DFT results

Within r2SCAN+rVV10, the reaction P=O + HCl → P(Cl)-OH of one molecule with one P=O bond in PSG with a cation fraction P/(P + Si) of 1/9 (model Si32P4O74) (at one 1.45 Å bond picked as typical, with the attacked P bonded to O at 1.45, O at 1.57, O at 1.57 and O at 1.58 Å, and the double bond's O to 1 P, at the transition state) (remark: the glass is a bond-switching model) is found to have an attacked-P Bader charge of 3.61 e, an atoms-in-molecules (AIM) charge of the double bond's oxygen of -1.38 e, a net Bader charge on the reacting molecule's Cl of -0.61 e and a transferred-H Bader charge of 0.66 e.